Calculated properties

Q: What does DFT-r2SCAN give for the (010) facet of orthorhombic Si₂N₂O (space group Cmc2₁, No. 36) (sinoite structure, axes c < b < a, 16.5 Å slab, relaxed in the 1×1 cell, cut between atomic planes 1.37 Å apart, with N outermost on both sides, for the outermost N atom)?
A: The outward displacement from the bulk site is 0.02 Å, the lateral displacement from the bulk site is 0.03 Å, the Bader charge is -2.17 e and the shortest N-Si distance is 1.598 Å.

Task: estimate the DFT-r2SCAN result for the (111) surface of SrO (space group Fm-3m) (17.9 Å slab, relaxed in the 1×1 cell, cut between atomic planes 1.49 Å apart, with Sr outermost on one side and O on the other, on the side cut with O outermost, for the outermost O atom) (remark: may depend on the slab's thickness).
Answer: outward displacement from the bulk site -0.29 Å, lateral displacement from the bulk site 0.00 Å, Bader charge -0.89 e, shortest O-Sr distance 2.373 Å and atomic magnetic moment 0.70 μB

Task: estimate the DFT-PBEsol result for the [11̄0] step on the (110) surface of cubic Ir (space group Fm3̄m, No. 225) (vicinal (7 7 1̄), 13.4 Å terraces, step height 1 ML, no reconstruction, avg. over Ir sites with CN = 11 for r_cut = 3.25 Å).
Answer: outward displacement from the bulk site (normal to the vicinal surface) 0.06 Å, mean change in its bond lengths from the bulk -0.3 % and centre of its occupied d states (relative to the Fermi level) -3.70 eV

Q: What does DFT-PBEsol give for the step running along [01̄1] that results from misorientation towards (100) on the (211) surface of cubic W (space group Im3̄m, No. 229) (vicinal (833), 10.0 Å terraces, step height 1 ML, no reconstruction, avg. over W sites with CN = 12 for r_cut = 3.28 Å)?
A: The outward displacement from the bulk site (normal to the vicinal surface) is 0.02 Å, the mean change in its bond lengths from the bulk is -0.7 % and the centre of its occupied d states (relative to the Fermi level) is -2.71 eV.

Task: estimate the DFT-r2SCAN result for the (001) facet of orthorhombic Ni-Al compound NiAl₃ (space group Pnma, No. 62) (cementite-type structure, axes c < a < b, 19.0 Å slab, relaxed in the 1×1 cell, cut between atomic planes 1.10 Å apart, with Al outermost on both sides, for the Ni atom 0.79 Å below the outermost atom).
Answer: outward displacement from the bulk site -0.14 Å, lateral displacement from the bulk site 0.01 Å, Bader charge -3.60 e and shortest Ni-Al distance 2.34 Å

Task: estimate the DFT-PBEsol result for a kink in the [010]-oriented step on the (100) surface of cubic titanium nitride (TiN) (space group Fm3̄m, No. 225) (unreconstructed (13 1̄ 3) vicinal slab, 6.3 Å between kinks, 9.1 Å terraces, kink with a deficit of 0.5 N atoms relative to the crystal and its terraces, average of all 5-fold coordinated Ti (neighbours within 2.53 Å)).
Answer: outward displacement from the bulk site (normal to the vicinal surface) -0.12 Å, mean change in its bond lengths from the bulk -1.5 % and centre of its occupied d states (relative to the Fermi level) -3.53 eV

Q: What does DFT-PBEsol give for the [1̄21̄0] step on the (101̄0) surface of hexagonal Co (space group P6₃/mmc, No. 194) (average over 8-fold coordinated Co atoms (cutoff 2.92 Å) on the unreconstructed (303̄1) vicinal surface, monolayer-high steps, 11.9 Å wide terraces with closely spaced top two planes, PBEsol minimum-energy edge termination with 8-fold coordinated Co as its least coordinated atom)?
A: The outward displacement from the bulk site (normal to the vicinal surface) is -0.08 Å, the mean change in its bond lengths from the bulk is -1.2 %, the centre of its occupied d states (relative to the Fermi level) is -2.04 eV and the atomic magnetic moment is 1.76 μB.

Task: estimate the DFT-r2SCAN result for the (11-22) surface of AlN (space group P63mc) (wurtzite structure, 18.4 Å slab, relaxed in the 1×1 cell, a corrugated cut whose sides interlock by 0.31 Å, with Al outermost on one side and N on the other, on the side cut with N outermost, for the outermost N atom) (remark: may depend on the slab's thickness).
Answer: outward displacement from the bulk site -0.33 Å, lateral displacement from the bulk site 0.90 Å, Bader charge -1.88 e, shortest N-Al distance 1.811 Å and atomic magnetic moment 0.44 μB